Calculated properties

Compound	Space group	Case	Functional	Mean atomic volume [A^3/atom]
Ge<sub>3</sub>PtSSeTe<sub>2</sub>	Pm, no. 6	-	DFT-PBE	23.2
Co4GeSi3	R3	-1% uniaxial strain along [1-100]	DFT-PBE	11.3
CGeSiSn	R3m, no. 160	-	DFT-PBE	19.1
B5N2P3	Imm2	-	GFN1-xTB (tight binding)	9.3